Calculated properties

Task: estimate the r²SCAN result for Be2SnGeAs4 [I-4] (temperature: 300 K).
Answer: intragranular κ_lat along the a axis (grain size 100 nm) 10 W/(m K), intragrain lattice thermal conductivity along b for a grain size of 100 nm 10 W/(m K) and single-grain lattice thermal conductivity κl (c axis, 100 nm grain) 8.3 W/(m K)

Task: estimate the r²SCAN result for strontium fluoride [P-62m].
Answer: 1D u_rms(Sr) at 0 K 0.040 Å and 1D u_rms(F) at 0 K 0.065 Å

Task: estimate the r2SCAN+rVV10 and r2SCAN result for InGaAlSb3 [Imm2].
Answer: 11 component of the elastic stiffness tensor in Voigt notation 96.4 GPa, 12 component of the elastic stiffness tensor in Voigt notation 21.9 GPa, 13 component of the elastic stiffness tensor in Voigt notation 39.1 GPa, 22 component of the elastic stiffness tensor in Voigt notation 97.1 GPa, 23 component of the elastic stiffness tensor in Voigt notation 40.1 GPa and 33 component of the elastic stiffness tensor in Voigt notation 79.9 GPa

Task: estimate the r2SCAN+U result for Fe(SeO4)F [C2/c] (temperature: 300 K).
Answer: median mean free path Λ of thermal energy carriers 11 nm, median speed of heat-carrying phonons 2.8 km s⁻¹ and median relaxation time of heat-carrying phonons 4.3 ps